Simulation summary

| Crystal | Symmetry | Case | Method | Remark | Result |
|---|---|---|---|---|---|
| rhombohedral ZnMn2C | R3m | - | DFT (PBEsol) | - | E_f -0.09 eV atom⁻¹ |
| monoclinic ZnCa2NSb | P21/m | - | MS-B86bl | - | theoretical bandgap energy 0.31 eV |
| BaMg2AgGa | I4mm | - | r2SCAN+D3(BJ)-ATM | - | N(E) within ~0.4 eV of E_F 0.593 states/eV per atom |
| rhombohedral SnRe3S4Te4 | R3m | P_{S} (next to 3 Re), 1 in 16 | HSE06 hybrid DFT | doubtful: it includes the strain energy of another functional's geometry | substitutional energy 0.66 eV |
| orthorhombic Ba4TeSI2 | Cmmm | - | r2SCAN meta-GGA | - | cell parameter a 9.683 angstrom; cell parameter along the b axis 13.67 angstrom; c 4.819 angstrom; crystal density 5.011 g/cc; average distance from each atom to its closest neighbor 3.341 angstrom; average distance between S and its 6 nearest neighbours 3.271 angstrom |
| hexagonal tungsten carbide | P-6m2 | - | r2SCAN-L | - | N(E) within ~0.4 eV of E_F 0.154 states/eV per atom |
| monoclinic Zn2Ba2PAsO | Cm | (010) surface, 10.1 Å film | r2SCAN meta-GGA | - | surface energy σ 0.85 J/m2 |
| CoPd2Al3 | P4/mmm | - | r2SCAN meta-GGA | - | theoretical bandgap energy 0.00 eV |